rev-vdW-DF2//r²SCAN+rVV10 gives the reaction O-H* + SnI4 → O-SnI3* + HI (first ligand exchange) on OH-covered wurtzite ZnO(0001) with 5.6 bridging OH groups per nm² (1.08 nm² cell) (remark: not checked against measurements; the polar slab has an unscreened field) an adsorption energy of the reactant before it reacts (negative values mean binding) of -2.52 eV, a reaction energy ΔE, separated reactants → separated products of -0.77 eV, a pre-desorption reaction energy, from separated reactants to adsorbed products of -0.93 eV and an energy cost of desorbing the gaseous product from the surface of 0.16 eV. RPBE//rev-vdW-DF2 gives adsorbed SiCl on the (111) surface of nickel (0.85 nm² cell) (remark: not checked against measurements) an average formation energy ΔE_form per adsorbed species at 9.4 adsorbates/nm², with gaseous SiH₄, HCl and H₂ as references of -1.19 eV and an average formation energy ΔE_form per adsorbed species at 10.6 adsorbates/nm², with gaseous SiH₄, HCl and H₂ as references of -1.00 eV.